Calculated properties

C8H6F3NO (P-1), at 3 GPa by B3PW91 -> theoretical direct band gap 4.560 eV